formula; symmetry; system; functional; remark; theoretical energy band gap [eV]; expt.
Ba₂TiSnO₆; P4/mmm, no. 123; +2% biaxial strain in the (001) plane; PBEsol0; -; 3.94; -
As₂Se₃; C2/m, no. 12; -; r2SCAN+rVV10; -; 0.78; As2Se3 (phase not stated): optical gap = 1.78 eV (single crystal, 298 K, photon energy where absorption coefficient is 100 cm-1)
SiCO₄; P2₁, no. 4; +0.8% biaxial strain in the (010) plane; PBE; -; 6.34; -
Ga₂Al₂Sb₃P; P3m1, no. 156; -1.5% biaxial strain in the (0001) plane; PBE+D3(BJ); doubtful: the gap is so narrow that the bands may be crossed or inverted; 0.11; -
CaI₂; P6₃mc, no. 186; -; PBEsol+D3; -; 3.32; CaI2 (P-3m1): band gap = 6.0 eV
Ca₃SeTe₂; P6̄m2, no. 187; -; HSE06; -; 2.45; -
Pd₃AlPb₂Br₂; Imm2, no. 44; on the lattice of Pd3AlPb2I2; r2SCAN+rVV10; -; 0.00; -
rock salt MgTe; -; -; GW (G0W0 from PBEsol); -; 1.18; MgTe (phase not stated): band gap = 3.49 eV